- MoAlC (#129), on the lattice of NbAlC: PBEsol product of resistivity and electron mean free path along the c direction 44.02 10⁻¹⁶ Ω m²
- NbGeAs (#129): r2SCAN product of resistivity and electron mean free path along the c direction 34.05 10⁻¹⁶ Ω m²
- PdNiSi (#129), on the lattice of PdNiGe: r2SCAN product of resistivity and electron mean free path along the c direction 31.63 10⁻¹⁶ Ω m²
- Ag₃Au₂Zn (#123): PBEsol product of resistivity and electron mean free path along the c direction 9.756 10⁻¹⁶ Ω m²
- MoGaSb (I4mm), on the lattice of MoAlSb: r2SCAN product of resistivity and electron mean free path along the c direction 69.16 10⁻¹⁶ Ω m²
- BaSrGa₂Sn₂ (#99), on the lattice of BaSrGa2Al2: r2SCAN product of resistivity and electron mean free path along the c direction 40.30 10⁻¹⁶ Ω m²
- cubic Laves phase ZrCo₂, +1.6% uniaxial strain along [001]: PBEsol product of resistivity and electron mean free path along the c direction 8.122 10⁻¹⁶ Ω m², strain energy Es 2.292 meV per atom, uniaxial tensile stress (negative in compression) 3.421 GPa
- Hf₂TiNbGe₂ (#115): r2SCAN product of resistivity and electron mean free path along the c direction 19.87 10⁻¹⁶ Ω m²
- Sc2O (P63mc), on the lattice of Sc2N: PBEsol product of resistivity and electron mean free path along the c direction 15.64 10⁻¹⁶ Ω m²
- Cu₂AuSn₂ (#156): PBEsol product of resistivity and electron mean free path along the c direction 12.74 10⁻¹⁶ Ω m²
- ZrInSi₂ (#123), on the lattice of ZrInAl2: r2SCAN product of resistivity and electron mean free path along the c direction 10.02 10⁻¹⁶ Ω m²
- LaGeAl₃ (#107): r2SCAN product of resistivity and electron mean free path along the c direction 13.72 10⁻¹⁶ Ω m²
- In₃Ga (#139): PBEsol product of resistivity and electron mean free path along the c direction 7.217 10⁻¹⁶ Ω m²
- SrLaSi4 (I-4m2): r2SCAN product of resistivity and electron mean free path along the c direction 35.81 10⁻¹⁶ Ω m²
- MgZr4Ag (P4/mmm): r2SCAN product of resistivity and electron mean free path along the c direction 17.94 10⁻¹⁶ Ω m²
- RuAl₅ (#123): r²SCAN+rVV10 product of resistivity and electron mean free path along the c direction 16.28 10⁻¹⁶ Ω m²